Within harmonic transition-state theory on rev-vdW-DF2, CHCCH(ads) → CHC(ads) + CH(ads) on Ir(111) (remark: this method missed its lab check on barriers) is found to have a lg(k_fwd/s⁻¹) at 200 °C of 0.4, a lg(k_fwd/s⁻¹) at 300 °C of 2.6, a lg(k_fwd/s⁻¹) at 400 °C of 4.2 and a log10 of the reverse rate constant in s⁻¹ at 300 °C, per site at unit coverages of 1.0. Within harmonic transition-state theory on optB88-vdW//rev-vdW-DF2, CN* → C* + N* on Al/Co-terminated CoAl(110) (remark: the same calculation in rev-vdW-DF2 missed its lab check on barriers) is found to have a lg(k_fwd/s⁻¹) at 200 °C of -7.8, a lg(k_fwd/s⁻¹) at 300 °C of -4.3, a lg(k_fwd/s⁻¹) at 400 °C of -1.8 and a log10 of the reverse rate constant in s⁻¹ at 300 °C, per site at unit coverages of -2.8.